[r2SCAN+U] FeB4O7 [P21/m]: volume = 7.7 Å³ per atom
[r2SCAN with HSE06 band edges] trigonal yttrium oxyfluoride, Mg_Y: unpaired electrons (charge +2) = 1, unpaired electrons (charge +1) = 0.00, unpaired electrons (charge -1) = 0.00
[r2SCAN with HSE06 band edges] c-boron arsenide, Be_B, defect formation energy minimized over growth conditions: formation energy with Fermi level in mid gap = 0.42 eV
[r2SCAN with HSE06 band edges] Mg3BiN [Pm-3m], N vacancy (remark: further charges may be stable): unpaired electrons (charge +2) = 1, unpaired electrons (charge +1) = 0.00
[r2SCAN with HSE06 band edges] AuGaS2 [Cc], F_S, 4a position (0.17, 0.38, 0.18), optimal growth conditions for forming this defect (remark: further charges may be stable): formation energy with Fermi level at valence band top (charge +1) = 1.00 eV, formation energy with Fermi level at valence band top (charge -1) = 2.92 eV, formation energy with Fermi level at valence band top (charge -2) = 4.94 eV, formation energy with Fermi level at valence band top (charge -3) = 6.87 eV
[DFT (r2SCAN)] Ca3BN3(100) surface [P4/mmm], top layer a half layer of Ca2N, then CaBN2 (remark: The ionisation energy lies outside the usual range, so it may be wrong): outer atoms move out from slab middle (Ca) = -0.19 Å, outer atoms move out from slab middle (N) = -0.28 Å
[hybrid DFT (HSE06)] zinc-blende SiGe [F-43m], H_i-Vac_Ge pair, ordered mixed crystal (remark: v_Ge–H_i(-2) can rearrange into a lower defect; v_Ge(-1) can rearrange into a lower defect): binding energy (positive if they attract) (v_Ge(-1) + H_i(-1) → v_Ge–H_i(-2)) = 1.87 eV
[hybrid DFT (HSE06)] Hf3ZrO8 [P1], Nb_Hf, crystallographic site 1a located at 0, 0.5, 0.44: transition level above valence band (+1/0) = 3.60 eV, transition level below conduction band (+1/0) = 2.19 eV, transition level above valence band (0/-1) = 4.21 eV, transition level below conduction band (0/-1) = 1.57 eV
[r2SCAN+rVV10] InSCl [P21/c]: layer thickness between outermost nuclei = 3.06 Å, layer spacing in the crystal = 5.95 Å, shortest contact between layers = 3.70 Å
[r2SCAN with HSE06 band edges] aluminum vanadate (AlVO4) [C2/m], O_i: emission width at 300 K (electron capture at charge +1) = 0.76 eV
[DFT (r2SCAN)] GeO2 [P3121], Sn migration by the interstitial mechanism, α-quartz, charge +2: migration barrier (along [0 0 1]) = 0.17 eV, upper bound on the migration barrier (in all three dimensions) = 1.39 eV
[DFT (r2SCAN)] Sr3Sn2O7(100) surface [Cmcm], top layer O, then Sr, from the bulk band edges: electron affinity = 1.51 eV
[r2SCAN+rVV10] perovskite barium zirconium sulfide(010) surface, top layer S, then Zr, from the bulk band edges: ionization potential = 6.43 eV
[r2SCAN with HSE06 band edges] Cd5OS4 [I-4m2], Vac_S, Wyckoff 4f, x = 0, y = 0.5, z = 0.05 (remark: further charges may be stable): transition level above valence band (+2/0) = 1.28 eV, transition level below conduction band (+2/0) = 0.46 eV
[DFT (r2SCAN)] VCr3Al2C2(10-11) surface [P3m1], top layer Al, then Cr and C: work function = 4.40 eV
[DFT (r2SCAN)] La4Ge3(100) surface [I-43d], top layer a half layer of Ge, then 2 La: surface energy = 1.01 J/m²